Computed values

## Ag2Y5 (C2/c)
DFT (r2SCAN) results
remark: metallic, and in good metals electrons carry most of the heat
bulk over shear modulus: 2.50
longitudinal sound speed: 3.71 km/s
transverse sound speed: 1.90 km/s
mean sound speed: 2.13 km/s
Debye temperature: 206 K
minimum lattice thermal conductivity: 0.45 W/(m K)

## AlKH4 (Pnma)
DFT (r2SCAN) results
bulk over shear modulus: 1.66
longitudinal sound speed: 4.22 km/s
transverse sound speed: 2.44 km/s
mean sound speed: 2.71 km/s
Debye temperature: 326 K
minimum lattice thermal conductivity: 0.83 W/(m K)

## AlCuPd (Cmcm)
DFT (r2SCAN) results
remark: metallic, and in good metals electrons carry most of the heat
bulk over shear modulus: 2.84
longitudinal sound speed: 5.44 km/s
transverse sound speed: 2.66 km/s
mean sound speed: 2.99 km/s
Debye temperature: 376 K
minimum lattice thermal conductivity: 1.1 W/(m K)

## SnFe4Hf (F-43m)
DFT (r2SCAN) results
remark: metallic, and in good metals electrons carry most of the heat
bulk over shear modulus: 1.42
longitudinal sound speed: 4.04 km/s
transverse sound speed: 2.43 km/s
mean sound speed: 2.69 km/s
Debye temperature: 327 K
minimum lattice thermal conductivity: 0.83 W/(m K)

## Al4Mg8Ca (I4/mmm)
DFT (r2SCAN) results
remark: metallic, and in good metals electrons carry most of the heat
bulk over shear modulus: 1.69
longitudinal sound speed: 6.53 km/s
transverse sound speed: 3.76 km/s
mean sound speed: 4.17 km/s
Debye temperature: 447 K
minimum lattice thermal conductivity: 1.0 W/(m K)

## Ti2MnIr (Fm-3m)
DFT (r2SCAN) results
remark: metallic, and in good metals electrons carry most of the heat
bulk over shear modulus: 1.99
longitudinal sound speed: 6.09 km/s
transverse sound speed: 3.34 km/s
mean sound speed: 3.72 km/s
Debye temperature: 461 K
minimum lattice thermal conductivity: 1.2 W/(m K)

## α′H-Ca2SiO4
DFT (r2SCAN) results
bulk over shear modulus: 2.33
longitudinal sound speed: 7.40 km/s
transverse sound speed: 3.87 km/s
mean sound speed: 4.33 km/s
Debye temperature: 548 K
minimum lattice thermal conductivity: 1.5 W/(m K)

## AgPd2(PO4)2 (Fddd)
DFT (r2SCAN) results
bulk over shear modulus: 1.88
longitudinal sound speed: 5.32 km/s
transverse sound speed: 2.97 km/s
mean sound speed: 3.30 km/s
Debye temperature: 431 K
minimum lattice thermal conductivity: 1.2 W/(m K)

## Sr4SnTe5 (I4/mmm)
r²SCAN+rVV10 results
bulk over shear modulus: 1.65
longitudinal sound speed: 3.68 km/s
transverse sound speed: 2.13 km/s
mean sound speed: 2.36 km/s
Debye temperature: 213 K
minimum lattice thermal conductivity: 0.40 W/(m K)

## Ag6YLa5 (Cmmm)
DFT (r2SCAN) results
remark: metallic, and in good metals electrons carry most of the heat
bulk over shear modulus: 3.07
longitudinal sound speed: 3.34 km/s
transverse sound speed: 1.59 km/s
mean sound speed: 1.79 km/s
Debye temperature: 177 K
minimum lattice thermal conductivity: 0.40 W/(m K)

## GaScZnO4 (R3m)
DFT (r2SCAN) results
bulk over shear modulus: 2.69
longitudinal sound speed: 7.35 km/s
transverse sound speed: 3.66 km/s
mean sound speed: 4.11 km/s
Debye temperature: 546 K
minimum lattice thermal conductivity: 1.6 W/(m K)

## ZnPtSrSi2 (I-4m2)
DFT (r2SCAN) results
remark: metallic, and in good metals electrons carry most of the heat
bulk over shear modulus: 1.82
longitudinal sound speed: 4.89 km/s
transverse sound speed: 2.75 km/s
mean sound speed: 3.07 km/s
Debye temperature: 346 K
minimum lattice thermal conductivity: 0.83 W/(m K)

## AuNb14Ta (P4/mmm)
DFT (r2SCAN) results
remark: metallic, and in good metals electrons carry most of the heat
bulk over shear modulus: 3.21
longitudinal sound speed: 5.15 km/s
transverse sound speed: 2.41 km/s
mean sound speed: 2.72 km/s
Debye temperature: 309 K
minimum lattice thermal conductivity: 0.81 W/(m K)

## Ti4Ta2Al3C3 (C2/c)
DFT (r2SCAN) results
remark: metallic, and in good metals electrons carry most of the heat
bulk over shear modulus: 1.25
longitudinal sound speed: 7.11 km/s
transverse sound speed: 4.42 km/s
mean sound speed: 4.88 km/s
Debye temperature: 603 K
minimum lattice thermal conductivity: 1.5 W/(m K)

## CrTeSe (P3m1)
r²SCAN+rVV10 results
remark: metallic, and in good metals electrons carry most of the heat
bulk over shear modulus: 2.39
longitudinal sound speed: 3.14 km/s
transverse sound speed: 1.63 km/s
mean sound speed: 1.82 km/s
Debye temperature: 190 K
minimum lattice thermal conductivity: 0.44 W/(m K)

## InPdBa3 (C2/m)
DFT (r2SCAN) results
remark: metallic, and in good metals electrons carry most of the heat
bulk over shear modulus: 2.29
longitudinal sound speed: 2.43 km/s
transverse sound speed: 1.28 km/s
mean sound speed: 1.43 km/s
Debye temperature: 123 K
minimum lattice thermal conductivity: 0.23 W/(m K)

## Ni4MnZr (F-43m)
DFT (r2SCAN) results
remark: metallic, and in good metals electrons carry most of the heat
bulk over shear modulus: 2.02
longitudinal sound speed: 6.05 km/s
transverse sound speed: 3.30 km/s
mean sound speed: 3.68 km/s
Debye temperature: 469 K
minimum lattice thermal conductivity: 1.3 W/(m K)

## Pt3LaSi2 (C2/m)
DFT (r2SCAN) results
remark: metallic, and in good metals electrons carry most of the heat
bulk over shear modulus: 3.01
longitudinal sound speed: 4.27 km/s
transverse sound speed: 2.05 km/s
mean sound speed: 2.30 km/s
Debye temperature: 261 K
minimum lattice thermal conductivity: 0.67 W/(m K)

## ZrInCuSe2S (Cmcm)
DFT (r2SCAN) results
bulk over shear modulus: 1.47
longitudinal sound speed: 3.71 km/s
transverse sound speed: 2.22 km/s
mean sound speed: 2.45 km/s
Debye temperature: 259 K
minimum lattice thermal conductivity: 0.57 W/(m K)

## CdZn7Se8 (F-43m)
DFT (r2SCAN) results
bulk over shear modulus: 2.32
longitudinal sound speed: 4.31 km/s
transverse sound speed: 2.26 km/s
mean sound speed: 2.52 km/s
Debye temperature: 262 K
minimum lattice thermal conductivity: 0.60 W/(m K)

## Fe2HoGe2 (I4/mmm)
DFT (r2SCAN) results
remark: metallic, and in good metals electrons carry most of the heat
bulk over shear modulus: 2.01
longitudinal sound speed: 4.76 km/s
transverse sound speed: 2.60 km/s
mean sound speed: 2.90 km/s
Debye temperature: 339 K
minimum lattice thermal conductivity: 0.86 W/(m K)

## SnGaNi6 (P-6m2)
DFT (r2SCAN) results
remark: metallic, and in good metals electrons carry most of the heat
bulk over shear modulus: 2.42
longitudinal sound speed: 5.58 km/s
transverse sound speed: 2.88 km/s
mean sound speed: 3.23 km/s
Debye temperature: 421 K
minimum lattice thermal conductivity: 1.2 W/(m K)

## Fe2MgLa2 (Cmmm)
DFT (r2SCAN) results
remark: metallic, and in good metals electrons carry most of the heat
bulk over shear modulus: 1.79
longitudinal sound speed: 3.63 km/s
transverse sound speed: 2.05 km/s
mean sound speed: 2.28 km/s
Debye temperature: 232 K
minimum lattice thermal conductivity: 0.50 W/(m K)

## Pb3NiTb5 (P63/mcm)
DFT (r2SCAN) results
remark: metallic, and in good metals electrons carry most of the heat
bulk over shear modulus: 1.80
longitudinal sound speed: 3.32 km/s
transverse sound speed: 1.87 km/s
mean sound speed: 2.08 km/s
Debye temperature: 207 K
minimum lattice thermal conductivity: 0.44 W/(m K)

## AuTi2N (Cmcm)
DFT (r2SCAN) results
remark: metallic, and in good metals electrons carry most of the heat
bulk over shear modulus: 2.44
longitudinal sound speed: 5.52 km/s
transverse sound speed: 2.84 km/s
mean sound speed: 3.18 km/s
Debye temperature: 401 K
minimum lattice thermal conductivity: 1.1 W/(m K)

## KPO3NH3 (P21/c)
DFT (r2SCAN) results
bulk over shear modulus: 1.97
longitudinal sound speed: 5.17 km/s
transverse sound speed: 2.85 km/s
mean sound speed: 3.17 km/s
Debye temperature: 413 K
minimum lattice thermal conductivity: 1.2 W/(m K)

## CaTaF7 (P21/m)
DFT (r2SCAN) results
bulk over shear modulus: 2.43
longitudinal sound speed: 4.32 km/s
transverse sound speed: 2.23 km/s
mean sound speed: 2.49 km/s
Debye temperature: 324 K
minimum lattice thermal conductivity: 0.93 W/(m K)

## Ti8C3As2N3 (P-3m1)
DFT (r2SCAN) results
remark: metallic, and in good metals electrons carry most of the heat
bulk over shear modulus: 1.60
longitudinal sound speed: 8.58 km/s
transverse sound speed: 5.01 km/s
mean sound speed: 5.56 km/s
Debye temperature: 736 K
minimum lattice thermal conductivity: 2.0 W/(m K)

## GdMg2Cu9 (P63/mmc)
DFT (r2SCAN) results
remark: metallic, and in good metals electrons carry most of the heat
bulk over shear modulus: 2.41
longitudinal sound speed: 4.81 km/s
transverse sound speed: 2.48 km/s
mean sound speed: 2.78 km/s
Debye temperature: 341 K
minimum lattice thermal conductivity: 0.92 W/(m K)

## Mg3La4Ge (P4/mmm)
DFT (r2SCAN) results
remark: metallic, and in good metals electrons carry most of the heat
bulk over shear modulus: 1.86
longitudinal sound speed: 3.73 km/s
transverse sound speed: 2.09 km/s
mean sound speed: 2.32 km/s
Debye temperature: 222 K
minimum lattice thermal conductivity: 0.45 W/(m K)

## VNi2Ru (P4/mmm)
DFT (r2SCAN) results
remark: metallic, and in good metals electrons carry most of the heat
bulk over shear modulus: 1.96
longitudinal sound speed: 6.64 km/s
transverse sound speed: 3.66 km/s
mean sound speed: 4.08 km/s
Debye temperature: 534 K
minimum lattice thermal conductivity: 1.5 W/(m K)

## Al4Ba7Si9 (Fmm2)
DFT (r2SCAN) results
remark: metallic, and in good metals electrons carry most of the heat
bulk over shear modulus: 1.38
longitudinal sound speed: 4.83 km/s
transverse sound speed: 2.93 km/s
mean sound speed: 3.24 km/s
Debye temperature: 317 K
minimum lattice thermal conductivity: 0.64 W/(m K)